Simulation summary

HSE06 on r²SCAN geometries predicts that an O atom (bonded to 2 In and 1 Ga; 3.03 Å from the defect) at interstitial H (charge +1; as a hydroxyl; nearest metals Ga at 2.3 Å, In at 2.6 Å, Ga at 2.6 Å, Zn at 2.7 Å and Ga at 2.9 Å) in InGaZnO₄ in the amorphous state (remark: such values missed their lab check; a learned potential made the glass) has a ¹⁷O quadrupolar coupling constant C_Q of 4.26 MHz.